{"compound": "zinc-blende GaP", "system": "(110)-oriented surface, 3.9 Å film", "method": "PBE", "electron affinity (EA) [eV]": 3.70, "observed": "electron affinity 3.45 eV (single crystal, (110) face, cleaved surface, approximate preliminary value, photoemission)"}
{"compound": "GaTeCl", "system": "sheet", "method": "r2SCAN", "electron affinity (EA) [eV]": 4.15}
{"compound": "zinc-blende InP", "system": "(110)-oriented surface, 10.4 Å film", "method": "PBEsol", "electron affinity (EA) [eV]": 4.19, "observed": "electron affinity 4.38 eV (single crystal, (110) face, photoelectric threshold minus gap)"}
{"compound": "AlBP2", "system": "atomically thin sheet", "method": "PBE", "electron affinity (EA) [eV]": 3.58}
{"compound": "alpha-quartz SiO2", "system": "(0001)-oriented surface, 9.1 Å film", "method": "PBEsol", "electron affinity (EA) [eV]": 4.75, "observed": "SiO2 (amorphous): electron affinity 0.9 eV (300 K, approximate)"}
{"compound": "ordered Cs0.5Na0.5Cl", "space_group": "R-3m", "system": "(11-20)-oriented surface, 4.4 Å film", "method": "SCAN", "electron affinity (EA) [eV]": 0.92}
{"compound": "Al2NP", "space_group": "P3m1", "system": "(11-20)-oriented surface, 3.5 Å film", "method": "PW91", "electron affinity (EA) [eV]": 3.04}
{"compound": "ordered W0.5Mo0.5Se2", "space_group": "C2/m", "system": "atomically thin sheet, 2 layers", "method": "rev-vdW-DF2", "electron affinity (EA) [eV]": 4.10}
{"compound": "corundum-type Lu2S3", "system": "(0001)-oriented surface, 9.0 Å film", "method": "HSE06@PBE", "electron affinity (EA) [eV]": 4.22}
{"compound": "3R-WS2", "space_group": "R3m", "system": "sheet, 3 layers", "method": "r2SCAN+D3(BJ)", "remark": "doubtful", "electron affinity (EA) [eV]": 3.96}
{"compound": "ordered GaAs0.5Sb0.5", "space_group": "P3m1", "system": "(11-20)-oriented surface, 8.4 Å film", "method": "PBE+D3(BJ)", "electron affinity (EA) [eV]": 3.82}
{"compound": "ordered Cd0.6Hg0.2Zn0.2Te", "space_group": "Cm", "system": "(010)-oriented surface, 4.5 Å film", "method": "PBE+D3(BJ)", "electron affinity (EA) [eV]": 3.28}
{"compound": "InN", "space_group": "F-43m", "system": "(110) surface, 5.3 Å film", "method": "LDA", "electron affinity (EA) [eV]": 4.97, "observed": "InN (P63mc): electron affinity 5.7 eV"}
{"compound": "GaCl2", "space_group": "Pnna", "system": "(001) surface, 9.5 Å film", "method": "PBE", "electron affinity (EA) [eV]": 3.11}
{"compound": "3R-MoS2", "space_group": "R3m", "system": "sheet, 1 layer", "method": "LDA", "electron affinity (EA) [eV]": 4.36, "observed": "MoS2 (P63/mmc): electron affinity 4 eV"}
{"compound": "t-ZrO2", "system": "(100)-oriented surface, 3.6 Å film", "method": "PBE", "electron affinity (EA) [eV]": 2.66, "observed": "ZrO2 (phase not stated): electron affinity 2.4 eV"}
{"compound": "InGa2P2As", "space_group": "Imm2", "system": "(100)-oriented surface, 8.1 Å film", "method": "PBE", "electron affinity (EA) [eV]": 3.87}
{"compound": "zirconium tin sulfide ZrSnS4", "space_group": "P2/m", "system": "atomically thin sheet, 2 layers", "method": "optB88-vdW", "electron affinity (EA) [eV]": 6.48}
{"compound": "ordered Sr0.5Ca0.5TiO3", "space_group": "I-42m", "system": "(100)-oriented surface, 5.4 Å film", "method": "PBEsol", "electron affinity (EA) [eV]": 2.39}
{"compound": "TiPtSe3Te", "space_group": "Pm", "system": "atomically thin sheet, 1 layer", "method": "r2SCAN+D3(BJ)", "remark": "doubtful", "electron affinity (EA) [eV]": 4.88}
{"compound": "anticotunnite Rb2S", "system": "(010)-oriented surface, 7.6 Å film", "method": "PBE+D3", "electron affinity (EA) [eV]": 0.56}
{"compound": "WMoO4", "space_group": "Cm", "system": "sheet, 1 layer", "method": "r2SCAN+D3(BJ)", "electron affinity (EA) [eV]": 5.49}
{"compound": "MgO", "space_group": "Fm-3m", "system": "(110) surface, 6.0 Å film", "method": "HSE06", "electron affinity (EA) [eV]": 2.27, "observed": "MgO (Fm-3m): electron affinity 0.85 eV"}
{"compound": "GeSi5", "space_group": "Imm2", "system": "(100)-oriented surface, 5.8 Å film, hydrogen-capped", "method": "PBE", "electron affinity (EA) [eV]": 3.36}